TiV5 in No. 12, scandium atom occupying a titanium lattice site, on 1 of 4 sublattice sites by GGA-PBEsol => energy of substitution 0.86 eV
MgSeO4 in Pnma, Ba substituting for Mg, 1 in 8 by MACE-MPA-0 (machine-learned potential) => energy of substitution 0.30 eV
Na2SnBr4 in No. 65, lead atom occupying a tin lattice site, on 1 of 4 sublattice sites by r2SCAN+rVV10 => energy of substitution -0.68 eV
α-quartz GeO2 in No. 152, iron atom occupying a germanium lattice site, on 1 of 9 sublattice sites by HSE (remark: doubtful: two programs disagree under PBEsol) => energy of substitution 2.43 eV
Pb7HgTe8 in No. 47, antimony atom occupying a tellurium lattice site (site 1 of 5), on 1 of 16 sublattice sites by r2SCAN+rVV10 => energy of substitution 1.39 eV
Ti3GeO8 in P-4m2, Ta substituting for Ti (site 1 of 2), 1 in 12 by WC (remark: doubtful: it includes the strain energy of another functional's geometry) => energy of substitution 0.91 eV
Ti3Sn in Pm-3m, Be substituting for Sn, 1 in 8 by DFT-LDA => energy of substitution 1.28 eV
In3GaAs3Sb in No. 6, cadmium atom occupying an indium lattice site (next to 2 As and 2 Sb), on 1 of 12 sublattice sites by SevenNet-l3i5 (machine-learned potential) => energy of substitution 0.04 eV
Sc4PdGa3 in Pmm2, Ta substituting for Sc (next to 7 Ga), 1 in 16 by vdW-DF2 (remark: doubtful: it includes the strain energy of another functional's geometry) => energy of substitution 1.43 eV
InVO4-I, manganese atom occupying an indium lattice site (site 2 of 2), on 1 of 4 sublattice sites by HSE => energy of substitution 0.04 eV
AlNbO4 in No. 109, cadmium atom occupying an aluminum lattice site, on 1 of 6 sublattice sites by r2SCAN+rVV10 (remark: doubtful: it includes the strain energy of another functional's geometry) => energy of substitution 7.24 eV
Hf5TiC6 in No. 123, yttrium atom occupying a hafnium lattice site (site 3 of 3), on 1 of 20 sublattice sites by vdW-DF2 => energy of substitution 1.83 eV
Mg4Rh7As6 in No. 229, manganese atom occupying a magnesium lattice site, on 1 of 8 sublattice sites by r²SCAN => energy of substitution 0.71 eV
CsPbAs in No. 8, rubidium atom occupying a cesium lattice site, on 1 of 12 sublattice sites by MACE-MPA-0 (machine-learned potential) => energy of substitution 0.06 eV
BiTe2Br4 in No. 2, antimony atom occupying a tellurium lattice site (site 2 of 2), on 1 of 8 sublattice sites by PBEsol+D3(BJ) (remark: doubtful: it includes the strain energy of another functional's geometry) => energy of substitution 0.46 eV
Rb2LaBiSe4 in No. 10, germanium atom occupying a bismuth lattice site, on 1 of 4 sublattice sites by r2SCAN+D3(BJ)-ATM (remark: doubtful: it includes the strain energy of another functional's geometry) => energy of substitution 1.82 eV
NbW3S5Te3 in No. 156, arsenic atom occupying a sulfur lattice site (site 3 of 5), on 1 of 15 sublattice sites by DFT-LDA (remark: doubtful: it includes the strain energy of another functional's geometry) => energy of substitution 1.67 eV
MgZn5SSe5 in No. 8, antimony atom occupying a zinc lattice site (site 1 of 5), on 1 of 15 sublattice sites by vdW-DF2 (remark: doubtful: it includes the strain energy of another functional's geometry) => energy of substitution 2.83 eV
YPt2Al3 in P-3m1, Sn substituting for Al, 1 in 27 by HSE (remark: doubtful: it includes the strain energy of another functional's geometry) => energy of substitution 1.04 eV
V6Cr5Al in C2/m, Mn substituting for V (next to 1 Al, 7 Cr and 6 V), 1 in 12 by MACE-MPA-0 (machine-learned potential) => energy of substitution 0.04 eV
HfSi2 in No. 15, gadolinium atom occupying a hafnium lattice site, on 1 of 10 sublattice sites by MACE-MPA-0 (machine-learned potential) => energy of substitution 0.61 eV
Ta6Nb2CN3 in No. 10, tungsten atom occupying a niobium lattice site, on 1 of 4 sublattice sites by GGA-PBEsol => energy of substitution 1.13 eV
Hf3S2Te4 in No. 156, iodine atom occupying a tellurium lattice site (site 1 of 4), on 1 of 16 sublattice sites by PET-OMat-S (machine-learned potential) (remark: doubtful: it includes the strain energy of another functional's geometry) => energy of substitution -0.19 eV
stannite Cu2ZnGeSe4 in I-42m, In substituting for Cu, 1 in 10 by r2SCAN-L (remark: doubtful: it includes the strain energy of another functional's geometry) => energy of substitution 0.61 eV
L12 PtCu3, chromium atom occupying a copper lattice site, on 1 of 24 sublattice sites by r2SCAN+rVV10 (remark: doubtful: it includes the strain energy of another functional's geometry) => energy of substitution 0.10 eV
β-MoB2, nickel atom occupying a molybdenum lattice site, on 1 of 8 sublattice sites by MACE-MPA-0 (machine-learned potential) => energy of substitution 1.41 eV
AlB2-type YB2 in No. 191, cadmium atom occupying an yttrium lattice site, on 1 of 8 sublattice sites by SG4 (remark: doubtful: it includes the strain energy of another functional's geometry) => energy of substitution 2.92 eV
CaPd3Si2 in No. 44, hafnium atom occupying a calcium lattice site (site 2 of 2), on 1 of 6 sublattice sites by HSE => energy of substitution 1.74 eV
chalcopyrite AgAlS2, iridium atom occupying an aluminum lattice site, on 1 of 8 sublattice sites by HSE (remark: doubtful: it includes the strain energy of another functional's geometry) => energy of substitution 4.82 eV
MoTe2, niobium atom occupying a molybdenum lattice site in a sheet, on 1 of 12 sublattice sites by MACE-MPA-0 (machine-learned potential) => energy of substitution -0.32 eV
ZrNi2Si2 in No. 139, iron atom occupying a nickel lattice site, on 1 of 10 sublattice sites by r²SCAN => energy of substitution 0.96 eV
Cd5S2Se2Te in No. 8, antimony atom occupying a tellurium lattice site, on 1 of 4 sublattice sites by PET-OMat-S (machine-learned potential) => energy of substitution 1.52 eV